{"compound": "gaseous TaCl4(OH)", "system": "name: tetrachloro(hydroxo)tantalum", "method": "binary-encounter-Bethe (BEB) theory on Hartree-Fock orbitals with an ωB97M-V threshold", "remark": "not checked against measurements; Hartree-Fock's electronic state may differ from DFT's", "total electron-impact ionization cross section at 12 eV [Å²]": 0.0797, "total electron-impact ionization cross section at 15 eV [Å²]": 1.35, "total electron-impact ionization cross section at 20 eV [Å²]": 5.38, "total electron-impact ionization cross section at 30 eV [Å²]": 11.0, "total electron-impact ionization cross section at 50 eV [Å²]": 15.7, "total electron-impact ionization cross section at 70 eV [Å²]": 16.8}